Calculated properties

PET-OMAD-S (machine-learned potential) gives Al₂B₂N₃Sb [P3m1] (remark: doubtful: it includes the strain energy of another functional's geometry) an E_f of -0.6 eV atom⁻¹.
SevenNet-l3i5 (machine-learned potential) gives TaYSrBaO₆ [F4̄3m] an E_f of -3.1 eV atom⁻¹.
LDA gives the cobalt niobium sulfide CoNbS₄ [P6̄m2] (remark: doubtful: it includes the strain energy of another functional's geometry) an E_f of -0.8 eV atom⁻¹.
MACE-MPA-0 (machine-learned potential) gives ordered In₀.₅Ga₀.₂₅Al₀.₂₅Sb [P4̄m2] an E_f of -0.1 eV atom⁻¹.